We ran DFT (LDA) on a neutral Pb vacancy (site 2 of 3) in Mg2Pb3S3Se2 in Cm (30-atom cell, from the pure elements) (remark: doubtful: it includes the strain energy of another functional's geometry) and found that its energy of formation is 2.41 eV.
When a neutral Ni-on-Ga antisite in Sc<sub>4</sub>NiCu<sub>2</sub>Ga in R-3m, #166 (32 atoms per supercell) is calculated with HSEsol, the near-Fermi-level density of states (DOS, window half-width ≈ 0.4 eV) is 0.516 states/eV per atom.
We ran DFT (LDA) on Ga<sub>2</sub>Al<sub>5</sub>As<sub>2</sub>Sb<sub>5</sub> in R3m, #160 and found that its calculated E<sub>LUMO</sub> − E<sub>HOMO</sub> is 0.197 eV.
We ran DFT (r2SCAN) on a neutral Ag-on-Mo antisite (site 3 of 3) in Mo<sub>7</sub>Ag in P4/mmm, #123 (32-atom cell, Ag-rich growth conditions) and found that its energy of formation is 1.93 eV.
We ran PET-OMat-S (machine-learned potential) on Ni6Zn8Ga in R-3 and found that its C<sub>44</sub> is 32.79 GPa, its Poisson's ratio ν<sub>H</sub> in the Hill approximation is 0.337, its isotropic aggregate V<sub>P</sub> is 4.681 km s⁻¹, its transverse sound velocity v<sub>t</sub> of the polycrystalline aggregate is 2.319 km s⁻¹ and its Debye temperature derived from elastic moduli is 321.4 K.
When Sc<sub>6</sub>NiPt<sub>3</sub>Cu<sub>6</sub> in P-6, #174 is calculated with DFT (PBEsol), the heat of formation is -0.53 eV atom⁻¹.
When the (100) surface plane of BaAu<sub>3</sub>Si in I4mm, #107 (7.0 Å thin film) is calculated with hybrid DFT (HSE06) (remark: doubtful: it includes the strain energy of another functional's geometry), the surface energy per unit area is 0.68 J/m².
When the (11-20) surface plane of Cd<sub>3</sub>HgZnS<sub>5</sub> in R3m, #160 (6.1 Å thin film) is calculated with r²SCAN+D3(BJ)-ATM, the EA is 4.08 eV.
When Al-site Sn (site 2 of 5) in La<sub>2</sub>AgAl<sub>7</sub> in P-4m2, #115 (1 out of 28) is calculated with hybrid DFT (HSE06), the near-Fermi-level density of states (DOS, window half-width ≈ 0.4 eV) is 0.315 states/eV per atom.
We ran WC on K substituting for Ti in C54 TiSi2 in Fddd (25% K) and found that its near-Fermi-level density of states (DOS, window half-width ≈ 0.4 eV) is 0.486 states/eV per atom.
When the (100) surface plane of CsNaSb in I4/mmm, #139 (10.9 Å thin film) is calculated with WC, the calculated VBM–CBM gap is 0.00 eV.
We ran hybrid DFT (HSE06) on the (10-10) surface plane of LiSnS<sub>2</sub> in R-3m, #166 (8.7 Å thin film) (remark: doubtful: it includes the strain energy of another functional's geometry) and found that its surface energy per unit area is 0.15 J/m².
When a neutral vacant Sc site in Sc<sub>3</sub>CuZn<sub>3</sub>Si<sub>2</sub> in P31m, #157 (27 atoms per supercell, pure elements as reference) is calculated with DFT (PBEsol), the energy of formation is 3.61 eV.
We ran AM05 on CaNiCuSi<sub>2</sub> in I-4m2, #119 and found that its near-Fermi-level density of states (DOS, window half-width ≈ 0.4 eV) is 0.480 states/eV per atom.
When HgCd<sub>2</sub>SSe<sub>2</sub> in P1, #1 is calculated with DFT (PBEsol) (remark: doubtful: it relaxed to a cell whose proportions differ from the given one's by over 8%), the calculated VBM–CBM gap is 0.08 eV.
We ran DFT (PBEsol) on MgScNi in P4/mmm, #123 and found that its B<sub>0</sub> is 70 GPa.